Computed values

With r²SCAN+rVV10, we obtain for K3Sr2USe6 in C2/m a V/N of 31.0 Å^3/atom.
With DFT-r2SCAN, we obtain for NbPd4Pt2 in P1 a V/N of 15.4 Å^3/atom.
With r²SCAN+rVV10, we obtain for Ga4Bi3As in R3m a V/N of 29.2 Å^3/atom.
Calculations on Ti2MnIr2AgGa2 in P-4m2 with DFT-r2SCAN yield a V/N of 14.7 Å^3/atom.